DFT results

Crystal; Symmetry; Method; Resistivity × MFP, worst axis [×10⁻¹⁶ Ω m²]
CoRu2Ga3; P4/mmm; r2SCAN; 16.6